Computed values

OH-terminated α-cristobalite SiO2(101), 4.9 single SiOH/nm², reaction O-Sb(OEt)2* + Te(SiMe3)2 → O-Sb(OEt)(Te(SiMe3))* + SiMe3(OEt) (ligand swap with a co-reactant; following O-H* + Sb(OEt)3 → O-Sb(OEt)2* + EtOH; the grafted Sb is bonded to one O of the surface), surface supercell of 1.63 nm² | ωB97M-V//r²SCAN+rVV10 (remark: not checked against measurements; includes a rearrangement after desorption) | energy needed to release the adsorbed product into the gas phase: -0.13 eV